Computed values

Q: What does HSE06-D3(BJ)//r2SCAN+rVV10 with a CCSD(T) cluster correction give for the etch step (*O)2SiF2 + COF2(g) → (*O)SiF3 + *OCOF (COF2 breaking the Si-O back bond; once the site has reacted with 1 HF) on SiO2 (amorphous, F coverage 4.1 nm⁻²) (at the silicon atom that originally has 1.56 and 1.57 Å Si-F bonds and 1.60 and 1.60 Å Si-O bonds, losing the 1.60 Å bond, 1.45 nm² per cell) (remark: r2SCAN+rVV10 missed its lab check on barriers; one patch of a glass that a learned potential made; one site of one small amorphous model; the surface is metastable, as it has a lower form)?
A: The intrinsic activation barrier (referenced to the adsorbed reactants) is 2.20 eV, the relative TS energy (separated reactants = 0) is 1.84 eV, the energy barrier for the reverse reaction is 2.40 eV and the overall energy barrier (largest rise from any state to a later one) is 2.20 eV.